crystal  method  remark  result
AlGaN (68.75% Al)/AlGaN (87.5% Al) heterojunction, coherently strained to (0001)-oriented AlN  HSE06 + spin-orbit coupling  -  conduction band offset of Al$_{0.875}$Ga$_{0.125}$N with respect to Al$_{0.6875}$Ga$_{0.3125}$N 0.308 eV; computed band gap E$_{g}$ of Al$_{0.6875}$Ga$_{0.3125}$N 4.797 eV; computed band gap E$_{g}$ of Al$_{0.875}$Ga$_{0.125}$N 5.327 eV
Ba$_{0.5}$Pb$_{0.5}$HfO$_{3}$/PbZr$_{0.5}$Ti$_{0.5}$O$_{3}$ heterojunction, coherently strained to (001)-oriented PbZr$_{0.5}$Ti$_{0.5}$O$_{3}$  a dielectric-dependent hybrid + spin-orbit coupling  this method failed a lab check: barrier for electrons  conduction band offset of PbZr$_{0.5}$Ti$_{0.5}$O$_{3}$ with respect to Ba$_{0.5}$Pb$_{0.5}$HfO$_{3}$ -0.388 eV
Zn$_{0.25}$Cd$_{0.5625}$Mg$_{0.1875}$Se/MgSe heterojunction, coherently strained to (001)-oriented InP  HSE06 + spin-orbit coupling  -  conduction band offset of MgSe with respect to Zn$_{0.25}$Cd$_{0.5625}$Mg$_{0.1875}$Se 0.900 eV; valence band offset of Zn$_{0.25}$Cd$_{0.5625}$Mg$_{0.1875}$Se with respect to MgSe 0.738 eV; computed band gap E$_{g}$ of Zn$_{0.25}$Cd$_{0.5625}$Mg$_{0.1875}$Se 1.886 eV; computed band gap E$_{g}$ of MgSe 3.524 eV
AlGaSb (12.5% Al)/AlAsSb (87.5% Sb) heterojunction, coherently strained to (001)-oriented Al$_{0.125}$Ga$_{0.875}$Sb  HSE06 + spin-orbit coupling  -  conduction band offset of AlAs$_{0.125}$Sb$_{0.875}$ with respect to Al$_{0.125}$Ga$_{0.875}$Sb 0.342 eV; valence band offset of Al$_{0.125}$Ga$_{0.875}$Sb with respect to AlAs$_{0.125}$Sb$_{0.875}$ 0.445 eV; computed band gap E$_{g}$ of Al$_{0.125}$Ga$_{0.875}$Sb 0.711 eV; computed band gap E$_{g}$ of AlAs$_{0.125}$Sb$_{0.875}$ 1.499 eV